t-ZrO2 (001) slab in vacuum (P42/nmc, 6 cation layers), indexed on a 3.6 × 3.6 × 5.2 Å cell, with 2 NH3 taken up on each face per 26 Å² cell by r²SCAN+rVV10 (remark: the same calculation in HSE06 missed its lab check; it may have no barrier to the lower form; sensitive to the arrangement of H; only metastable; the k-mesh can miss a band edge) => depth of the bulk valence band maximum below the average of the two surface vacuum levels 4.50 eV
unsupported (001) nanosheet comprising 6 cationic layers of m-HfO2 (P21/c), with 1 HCl taken up on each face per 26 Å² cell by HSE06 on r²SCAN+rVV10 geometries (remark: this method missed its lab check; sensitive to the arrangement of H; the k-mesh can miss a band edge) => depth of the bulk valence band maximum below the average of the two surface vacuum levels 8.64 eV
unsupported (100) nanosheet comprising 6 cationic layers of orthorhombic Pca21-Hf0.5Zr0.5O2, polar axis c, Hf and Zr in alternate planes, at +1.5% biaxial strain, bare by HSE06 on r²SCAN+rVV10 geometries (remark: this method missed its lab check; it may have no barrier to the lower form; only metastable; the k-mesh can miss a band edge) => ionization energy from the bulk VBM at the positive polar surface 8.44 eV, ionization energy from the bulk VBM at the negative polar surface 8.61 eV